[PBEsol on HSE06 geometries] aluminum nitride (AlN), Si_Al–Nᵢ complex, charge -1, spin 1/2, about C1 symmetry, nucleus: Al with 4 N at 1.89 to 1.91 Å, 2.69 Å from the atom with the most spin (remark: this charge is never the stable one): ²⁷Al nuclear quadrupole coupling constant (NQCC) = -1.41 MHz, Voronoi spin population of the atom = 0.083 electrons
[DFT-HSE06] alpha-aluminum oxide (R3̄c), Ca_Al–Ge_Al complex, charge +2, spin 1, about C1 symmetry, nucleus: Al with 6 O at 1.80 to 2.19 Å, 2.19 Å from the atom with the most spin: ²⁷Al nuclear quadrupole coupling constant (NQCC) = -6.77 MHz, electric field gradient asymmetry parameter = 0.83, Voronoi spin population of the atom = -0.006 electrons, atomic s spin population ρ_s (PAW sphere) = -0.003 electrons, integrated p spin density inside the atomic PAW sphere = -0.004 electrons, d contribution to the site's PAW-sphere spin magnetisation = -0.001 electrons